Simulation summary

RuAl(110) surface carrying 4.0 F atoms per nm² on its terrace, etch step *AlF + *F → AlF2(g) (the Al is an adatom, and takes F from the terrace), A = 1.00 nm² per surface cell by rev-vdW-DF2//r2SCAN+rVV10 (remark: not checked against measurements; a higher saddle may lie on the way; its electronic state is in doubt; r2SCAN+rVV10's magnetism here may be an artefact; the open-shell product is less sure) -> largest cumulative energy rise from any state to a later one on the reaction and desorption pathway 3.23 eV
H-covered Si(001)-2×1, strained by +1.5% in its plane, reaction H* + H* → H2(g) (recombinative desorption; both atoms leave one Si atom) with both atoms from the first of two neighbouring top atoms that aren't dimerised (SiH-H and SiH-H), 2.44 nm² cell by RPBE//r2SCAN+rVV10 (remark: r2SCAN+rVV10 missed its lab check on barriers; includes a rearrangement after desorption) -> max(Ej − Ei) over all states i and later states j of the reaction path, including the desorbed state 1.90 eV
(111) surface of platinum carrying 0.9 F per nm² on the terrace, etch step *PtF + *F → PtF2(g) (the Pt is an adatom, and takes F from the terrace), A = 1.07 nm² per surface cell by rev-vdW-DF2//r2SCAN+rVV10 (remark: not checked against measurements; its electronic state is in doubt; the open-shell product is less sure) -> largest cumulative energy rise from any state to a later one on the reaction and desorption pathway 2.66 eV
outward diffusion of H at the Ni-terminated δ-Ni2Si(100) surface, axes b < a < c, 1.9 H atoms/nm², from its most stable site up to 2.15 Å deep to that on the surface by rev-vdW-DF2 (remark: not checked against measurements) -> overall electronic energy barrier (w/o ZPVE) 0.17 eV, ΔE_ZPE (transition state minus initial state) -0.06 eV, frequency factor at 300 °C 1.1e+13 s⁻¹
α-AlF3(01-12), five-coordinated site, ligand transfer F* + SiCl2(CH3)2 → Cl* + SiFCl(CH3)2, which hands Cl to a top Al atom (originally bonded to 5 F), A = 1.92 nm² per surface cell by HSE06-D3(BJ)//r2SCAN+rVV10 (remark: r2SCAN+rVV10 missed its lab check on barriers; the ligand ends on another atom) -> largest cumulative energy rise from any state to a later one on the reaction and desorption pathway 0.92 eV
otherwise H-covered 4H-SiC(000-1), reaction Cl* + H* → HCl(g) (recombinative desorption) at two neighbouring top atoms (C-Cl and C-H), lateral cell area of 0.98 nm² by rev-vdW-DF2//r2SCAN+rVV10 (remark: r2SCAN+rVV10 missed its lab check on barriers; the saddle may be that of another motion) -> max(Ej − Ei) over all states i and later states j of the reaction path, including the desorbed state 3.61 eV
a-HfO2, surface OH number density = 6.7 per nm², etch step *Hf + *OH + HF(g) → *Hf-F + H2O(g) (HF turning OH into H2O), A = 1.19 nm² per surface cell by RPBE//r2SCAN+rVV10 (remark: not checked against measurements; a better way to the gas may need less; one patch of a glass that a learned potential made; other bonds change too) -> largest cumulative energy rise from any state to a later one on the reaction and desorption pathway 0.37 eV
hydroxylated wurtzite ZnO(0001), with 5.6 bridging OH per nm², etch step *Zn + *OH + HCl(g) → *Zn-Cl + H2O(g) (HCl turning OH into H2O), A = 1.08 nm² per surface cell by ωB97M-V//r2SCAN+rVV10 (remark: not checked against measurements; no saddle was found; the polar slab has an unscreened field) -> largest cumulative energy rise from any state to a later one on the reaction and desorption pathway 1.02 eV
outdiffusion of oxygen at the Al3Ti(110) surface with Al termination, 1.4 O nm⁻², initial state: lowest-energy site 2.15–5 Å deep, final state: lowest-energy site ≤ 2.15 Å deep by r2SCAN+rVV10 on rescaled rev-vdW-DF2 geometries (remark: not checked against measurements) -> overall electronic energy barrier (w/o ZPVE) 0.26 eV
outward diffusion of H at the ferromagnetic Ni(111) surface, 2.1 H nm⁻², initial state: lowest-energy site 2.15–4.3 Å deep, final state: lowest-energy site ≤ 2.15 Å deep by r2SCAN+rVV10 on rescaled rev-vdW-DF2 geometries -> overall electronic energy barrier (w/o ZPVE) 0.52 eV
inward hydrogen diffusion at Al3Ta(110) (Al-terminated), 1.4 hydrogen atoms nm⁻², surface to subsurface (depth ≤ 2.15 Å), most stable site in each region by r2SCAN+rVV10 on rescaled rev-vdW-DF2 geometries (remark: not checked against measurements) -> overall electronic energy barrier (w/o ZPVE) 0.77 eV
outward H diffusion at NiSi(111) (Ni/Si termination), axes b < a < c, 1.3 H atoms/nm², from its most stable site 2.15 to 4.3 Å deep to that up to 2.15 Å deep by r2SCAN+rVV10 on rescaled rev-vdW-DF2 geometries (remark: not checked against measurements) -> overall electronic energy barrier (w/o ZPVE) 0.20 eV